Simulation summary

Crystal	Space group	Method	Result
Bi4PO4Br	C2/m, monoclinic	DFT-HSE06	calculated energy gap 0.9 eV
NaNbSe2	P63/mmc, hexagonal	DFT (LDA)	electron band mass 0.49 m0